Calculated properties

At the HSE06 level, In1 K2 Li3 O4 (space group P-1) shows a calculated band gap of 4.2 eV.